First-principles data

- Ir$_2$Ca$_3$Ge$_4$ [C2/m, no. 12]: SevenNet-l3i5 (machine-learned potential) ΔE$_f$ -0.66 eV per atom